Calculations on a 2D sheet of molybdenum diselenide (-1% biaxial strain in its plane) with HSE06@PBE yield a theoretical lowest direct bandgap of 2.057 eV.
Calculations on K2Cr2Ga2O7 [P-3m1, No. 164] with DFT (r2SCAN) yield a largest on-site spin moment of 2.780 μ_B.
Calculations on Sr3HfTi2O9 [P4/mmm, No. 123] (+1.2% uniaxial strain along [001]) with SevenNet-0 (machine-learned potential) yield a strain energy of 1.495 meV per atom and a uniaxial tensile stress (negative in compression) of 3.051 GPa.
Calculations on zinc metasilicate [R32, No. 155] with DFT (PBEsol) yield a lattice parameter along the a axis of 4.916 Å, a c-axis length of 12.77 Å, a volumetric mass density of 5.271 g/cm³ and an average nearest-neighbor distance ⟨dNN⟩ of 1.838 Å. In experiments on ZnSiO3 (ilmenite, R-3), the density is 5.253 g/cm³ (X-ray density, powder X-ray diffraction).
With DFT (PBEsol), we obtain for Sc3Al2InN6 [P31m, No. 157] a minimum optical phonon frequency ω_min at the Γ point (imaginary modes negative) of 145.4 1/cm, a ⟨ε∞⟩ of 6.308, an orientationally averaged refractive index in the long-wavelength limit of 2.511 and a Δn (ne − no) of 0.038.
With DFT (PBE), we obtain for TaAl [P4/mmm] a volumetric mass density of 10.26 g/cm³, an average nearest-neighbor distance ⟨dNN⟩ of 2.829 Å, a lattice parameter along the a axis of 2.829 Å, a c-axis length of 4.204 Å and an average of the 12 shortest interatomic distances from the Ta site of 2.877 Å.
With RPBE, we obtain for ordered Rb0.5Li0.5Cl0.5Br0.5 [R3m, No. 160] a formation enthalpy of -1.66 eV per atom.
With DFT (r2SCAN), we obtain for yttrium orthoferrite [Pm-3m, No. 221] a net magnetization of 0.75 μB/atom.
Calculations on BaAu2Se2 [I4/mmm, No. 139] with DFT (PBE) yield a formation enthalpy of -0.67 eV per atom.
Calculations on a 2D sheet of ordered Mg0.5Cd0.5I1.25Cl0.75 (+2% biaxial strain in its plane) with DFT (PBE) yield an E_vac − E_VBM of 6.23 eV.
With PET-OMat-S (machine-learned potential), we obtain for InGaNSb [P3m1, No. 156] a formation enthalpy of 0.12 eV per atom.
With PET-OMAD-S (machine-learned potential), we obtain for Ga5AlBi6 [P3m1, No. 156] a second-order elastic constant C44 of 14.99 GPa, a VRH Poisson's ratio of 0.301, a polycrystalline longitudinal sound velocity of 2.951 km s⁻¹, an aggregate shear-wave velocity VS of 1.575 km s⁻¹ and a Debye temperature from elastic constants of 165.5 K.